Formula & Space group & Method & Compression modulus [GPa] \\
\hline
C5H5CoN5O3 & P-1 & r2SCAN+rVV10 & 30 \\